| formula | space group | case | functional | remark | result |
|---|---|---|---|---|---|
| cubic MgCu₄In | F4̄3m, No. 216 | on the lattice of YCu4In | rMS-RPBEl | - | density of states within about 0.2 eV of the Fermi level 0.473 states/eV per atom |
| TiCr2CN2 | P3m1 | - | r²SCAN+rVV10 | doubtful: the cells may be in different spin or electronic states, so their differences needn't come from the stated change | density of states within about 0.2 eV of the Fermi level 0.405 states/eV per atom |
| cubic TiTaWRh | F4̄3m, No. 216 | - | rSCAN | doubtful | density of states within about 0.2 eV of the Fermi level 0.310 states/eV per atom |
| tetragonal SrMnAs | P4/nmm, No. 129 | - | BEEF-vdW | not the ground state | density of states within about 0.2 eV of the Fermi level 0.628 states/eV per atom; spin polarisation near the Fermi level -48.13 %; largest spin moment on one atom 2.133 μB |
| BaRuIrAs2 | I-4m2 | - | PBEsol | - | density of states within about 0.2 eV of the Fermi level 0.475 states/eV per atom; shear modulus (Hill average) 46.59 GPa; Young's modulus (Hill average) 119.5 GPa; elastic constant C11 193.6 GPa; elastic constant C12 73.67 GPa; elastic constant C13 57.07 GPa |
| orthorhombic AgInAu | Ima2, No. 46 | - | rMGGAC | - | density of states within about 0.2 eV of the Fermi level 0.252 states/eV per atom |
| TaV3Ge2C2 | P3m1 | - | HISS | - | density of states within about 0.2 eV of the Fermi level 0.282 states/eV per atom |
| tetragonal HfCu₅Al | P4/mmm, No. 123 | - | rSCAN | - | density of states within about 0.2 eV of the Fermi level 0.322 states/eV per atom |
| orthorhombic Hf₂ZrAlC₄ | Pmmm, No. 47 | - | AM05 | - | density of states within about 0.2 eV of the Fermi level 0.388 states/eV per atom |
| monoclinic ZrVC | C2/m, No. 12 | on the lattice of ZrTiC | r²SCAN+SOC | - | density of states within about 0.2 eV of the Fermi level 0.818 states/eV per atom |
| tetragonal ScRh₂Si₂ | I4/mmm, No. 139 | on the lattice of ScCu2Si2 | LDA | - | density of states within about 0.2 eV of the Fermi level 0.407 states/eV per atom |
| trigonal Mo₂Ru₃Ni | P3m1, No. 156 | +2.25% shear strain between [11-20] and [1-100] | HSE06 | - | density of states within about 0.2 eV of the Fermi level 0.776 states/eV per atom; energy relative to the unstrained cell 1.917 meV/atom; shear stress 2.075 GPa |